RuAl (Pm-3m) (under a constant hydrostatic pressure of 8 GPa, in tension along [100], other stresses relaxed, stress and strain counted from the hydrostatic state) was studied in r2SCAN, where its bond length d of the most stretched Ru–Ru pair at a tensile strain of 0% equals 2.948 Å, its bond length d of the most stretched Ru–Ru pair at a tensile strain of 1% equals 2.977 Å, its bond length d of the most stretched Ru–Ru pair at a tensile strain of 2.5% equals 3.021 Å, its bond length d of the most stretched Ru–Ru pair at a tensile strain of 5% equals 3.095 Å, its bond length d of the most stretched Ru–Ru pair at a tensile strain of 7.5% equals 3.169 Å and its bond length d of the most stretched Ru–Ru pair at a tensile strain of 10% equals 3.243 Å.